WNbSe3S (#8) was studied in LDA (remark: doubtful: it includes the strain energy of another functional's geometry), where its mixing enthalpy with respect to Pm NbWS4 and Pm NbWSe4 equals 4.924 meV per atom.